Task: estimate the r²SCAN result for the (130) surface of AgCuS (space group Cmcm) (remark: on (130), nearest to Cu and S).
Answer: E_FS(H2 dissociation, adjacent fragments, r²SCAN) 0.70 eV

Task: estimate the r²SCAN result for the (107) surface of La3Au4Ge4 (space group Immm) (remark: on (107), nearest to Au and Ge).
Answer: E_FS(H2 dissociation, adjacent fragments, r²SCAN) -0.53 eV